DFT results

MgCu2-type Al$_2$La / DFT (LDA) / energy of formation -0.51 eV per atom [measured: formation enthalpy = -36 kcal/mol (298 K)]
Pb$_2$Bi$_2$O$_7$ in Fd$\bar{3}$m / AM05 (remark: doubtful: the average over energy may be far from the value at the Fermi level itself, and can even change the other way) / density of states within about 0.4 eV of the Fermi level 0.334 states/eV per atom
PdTiSi$_4$ in F222, 20 GPa / DFT (LDA) / density of states within about 0.2 eV of the Fermi level 0.538 states/eV per atom
AlGaInAs$_3$ in Cm, +1% axial strain in the [001] direction / SevenNet-l3i5 (machine-learned potential) / energy relative to the unstrained cell 0.424 meV/atom / uniaxial stress, positive in tension 0.537 GPa
AsNbO$_4$ in Cmcm / DFT-PBE / density 4.659 g/cm³ / mean distance to the nearest neighbour 1.893 Å / lattice constant a 7.106 Å / lattice constant b 7.493 Å / lattice constant c 6.207 Å / mean distance from the Nb site to its 6 nearest neighbours 2.008 Å
GeSi$_5$N$_8$ in Pm / DFT-PBE / shortest distance from Ge to its first shell of neighbours 1.811 Å / longest distance from Ge to its first shell of neighbours 1.846 Å
CoCu in P3m1 / PET-OMat-S (machine-learned potential) / energy of formation 0.06 eV per atom
Li$_5$In$_3$O$_4$ in C2/m / SevenNet-0 (machine-learned potential) / bulk modulus 44 GPa